ZrNb$_{3}$O$_{6}$ (zirconium niobium oxide) (R$\bar{3}$), at 300 kelvin | r²SCAN | phonon frequency below which 50% of the heat is carried for a grain size of 100 nm: 77 cm-1 | phonon frequency below which 90% of the heat is carried for a grain size of 100 nm: 200 cm-1
As$_{2}$S$_{5}$ (Fdd2), electrons | r2SCAN with spin–orbit coupling | thermopower S with 1e+18 carriers/cm³ at 600 K: -664 μV/K | thermopower S with 1e+19 carriers/cm³ at 600 K: -466 μV/K | thermopower S with 1e+20 carriers/cm³ at 600 K: -271 μV/K | thermopower S with 1e+21 carriers/cm³ at 600 K: -97 μV/K